Simulation summary

Q: What does r²SCAN give for orthorhombic VSbO₅ (P2₁2₁2₁)?
A: The volume is 15.3 Å³ per atom.

Task: estimate the r²SCAN result for monoclinic LiAgZn₄Al₂O₈ (101) (P2₁/c).
Answer: surface energy 0.94 J/m²

Q: What does r²SCAN give for monoclinic Os₄ZnAl₆Ge (100) (P2)?
A: The surface energy is 2.44 J/m².

Q: What does r2SCANh give for tetragonal Ag₈PbMg₁₆HgGa₆S₃₂ (P4̄2m)?
A: The calculated band gap with spin-orbit coupling is 1.52 eV, the density is 3.57 g/cm³ and the energy above competing phases is 37 meV/atom.

Task: estimate the r²SCAN result for monoclinic Si₃₉C₄₁ (001) (Pm) (remark: may be polar).
Answer: surface energy 3.69 J/m²

Task: estimate the HSE result for rhombohedral LaGdCl₆ (R3).
Answer: calculated least direct gap 6.30 eV

Q: What does r²SCAN give for hexagonal Ta₂Co₃Ru (P6₃/mmc)?
A: The volume is 13.3 Å³ per atom.

Q: What does HSE give for Mg2HfTe4 (P4122)?
A: The calculated least direct gap is 1.05 eV.

Q: What does r²SCAN give for orthorhombic Ca₂Pt (Pnma)?
A: The volume is 26.0 Å³ per atom.

Q: What does B3LYP give for Ca27HgC27Se8 (P-6m2)?
A: The calculated band gap is 0.00 eV.

Q: What does GGA-PBEsol give for tetragonal ScHfN₂ (P4/mmm)?
A: The shear modulus is 190 GPa and the Young's modulus is 456 GPa.

Task: estimate the HSEsol result for orthorhombic CsAgSiTe₃ (Cmcm).
Answer: calculated least direct gap 1.86 eV, density 4.76 g/cm³ and energy above competing phases 22 meV/atom

Task: estimate the r²SCAN result for tetragonal Ta₄Si₅As₃ (P4mm).
Answer: net moment 0.00 μB per atom

Task: estimate the r²SCAN result for orthorhombic La₂Pt (013) (Pnma).
Answer: surface energy 0.71 J/m²

Q: What does r²SCAN give for tetragonal ScHfSb (I4/mmm)?
A: The volume is 22.7 Å³ per atom.

Task: estimate the HSE result for hexagonal Ba₅Ta₄O₁₅ (P6₃mc).
Answer: calculated least direct gap 4.44 eV, density 7.82 g/cm³ and energy above competing phases 22 meV/atom